Simulation summary

Formula	Space group	Case	Functional	Result
4H-SiC	P63mc	Au on Si's site, 4H polytype, charge 0, spin 3/2, on the hexagonal site of Si, about C3v symmetry, nucleus: C with 3 Si at 1.85 to 1.86 Å and 1 Au at 2.12 Å, 2.12 Å from the atom with the most spin, mean of 3 alike	HSE06	¹³C isotropic hyperfine parameter a_iso 12.0 MHz; ¹³C anisotropic hyperfine parameter b (A∥ = a + 2b) 10.9 MHz; Voronoi spin population of the atom 0.401 electrons; s-projected spin magnetization within the atom's PAW sphere 0.012 electrons; l = 1 component of the spin population in the atom's PAW sphere 0.213 electrons
C	Fd-3m	Ge on C's site next to O on C's site, charge -1, spin 1/2, about C1 symmetry, nucleus: C with 4 C at 1.48 to 1.56 Å, 1.48 Å from the atom with the most spin	DD-PBE0 on HSE06 geometries	¹³C isotropic hyperfine parameter a_iso -23.7 MHz; ¹³C anisotropic hyperfine parameter b (A∥ = a + 2b) 1.60 MHz; Voronoi spin population of the atom 0.004 electrons